First-principles data

With HSE06 on r2SCAN geometries, we obtain for an O atom (bonded to 3 In and 1 Ga; 3.57 Å from the defect) at interstitial H (charge +1; as a hydroxyl; nearest metals In at 2.6 Å, In at 2.6 Å, Ga at 2.6 Å, Ga at 2.7 Å and In at 3.0 Å) in amorphous mixed oxide of indium, gallium and zinc in the atomic proportions 3:2:1 (remark: such values missed their lab check; a learned potential made the glass) a ¹⁷O quadrupole coupling constant (C_Q) of -2.70 MHz.
With harmonic transition-state theory on RPBE//rev-vdW-DF2, we obtain for Ru(CO)₅(ads) → Ru(CO)₄(ads) + CO(ads) on H-covered Ru(0001), initial H coverage 10.1 atoms nm⁻² (in-plane cell area 1.59 nm²) (remark: the search may have missed a lower arrangement of the layer; may be too fast, as any rise to the separated fragments isn't counted) a log10 γ (reaction probability per gas-phase collision with the surface, no blocking by the layer, 300 °C) of 0.0.
With ωB97M-V//r2SCAN+rVV10 with a CCSD(T) cluster correction, we obtain for the reaction BH3(g) → BH2* + H* (dissociative adsorption) at the two atoms of one dimer (bare C and bare C) on otherwise H-covered C(001)-2×1 (diamond) (A = 1.01 nm² per surface cell) (remark: not checked against measurements) an E_ads before reaction (negative = bound) of -0.11 eV and an energy of reaction, from isolated reactants to product of -3.65 eV.
With r2SCAN+rVV10, we obtain for a C atom (in CH3Al; bonded to 3 H and Al) of the adsorbed product of the step AlMe2* → AlMe* + Me* (earlier: AlMe3 monomer dissociates at its bond to Me) on clean Ta(110) surface (adsorption density 0.81 nm⁻²) (remark: the product may have lower forms) a bond distance R(C–H) of 1.09 Å, a bond distance R(C–Al) of 1.96 Å and a z − z(top heavy atom of the adsorbate-free surface) of 4.1 Å.
With DFT (r2SCAN), we obtain for the (Va_Ga–Be_Ga) defect complex in GaN (ground-state structure at each charge state q) (remark: not checked against measurements) a lowest eigenvalue of the elastic dipole tensor in charge state -2, with the Fermi level at the VBM (positive for lattice expansion) of -8.7 eV, an intermediate principal value of the force dipole tensor (elastic dipole, positive for dilation of the crystal) in the -2 charge state, E_F at the valence band top of -5.7 eV and a largest eigenvalue of the defect force-dipole tensor at charge -2, with the Fermi level at the valence band edge (positive when the defect expands the lattice) of -1.0 eV.
Calculations on PH₃ on 4H-polytype SiC(0001̄) whose top C atoms each carry one H (molecularly adsorbed at 1.02 per nm²) with r2SCAN+rVV10 yield a deformation energy of the substrate of 0.00 eV, a molecular deformation energy on adsorption of 0.00 eV, an E_int between the deformed adsorbate and surface of -0.15 eV, a dispersion component of the adsorption energy from the nonlocal correlation functional of -0.11 eV, a change in zero-point energy upon adsorption of 0.02 eV and a highest-frequency harmonic mode of the adsorbate of 2399 cm⁻¹.
Calculations on one impact of a neutral 35 eV Ar atom on a-SiO₂ surface with 4.1 Si-CH₃ moieties per nm² (incidence angle 0° from the normal, aiming point displaced 0.1 Å from the centre of the widest gap between the outermost atoms, closest approach of the incident line 1.83 Å to O 1.7 Å down and 1.53 Å to O 2.5 Å down from the top, substrate temperature 0 K, depths taken below the uppermost host atom, with negative values above it) with r2SCAN molecular dynamics (remark: one trajectory, not a mean; a learned potential made the glass) yield a distance from the impinging particle to its closest neighbor after 31.8 fs of simulation time of 1.94 Å, a distance from the impinging particle to its closest neighbor after 37.8 fs of simulation time of 1.64 Å, a distance from the impinging particle to its closest neighbor after 135.5 fs of simulation time of 2.46 Å, a distance from the impinging particle to its closest neighbor after 299 fs of simulation time of 2.63 Å, a distance from the impinging particle to its closest neighbor after 456.5 fs of simulation time of 2.71 Å and a distance from the impinging particle to its closest neighbor after 665 fs of simulation time of 3.36 Å.
Calculations on an O atom (bonded to 2 In and 1 Ga at 1.90 to 2.29 Å) in a-InGaO (In:Ga = 3:1) (defect-free quenched configuration #6) with DFT (r2SCAN) (remark: such values missed their lab check; a learned potential made the glass) yield a ¹⁷O quadrupole coupling constant (C_Q) of 4.72 MHz and an electric field gradient asymmetry parameter of 0.69.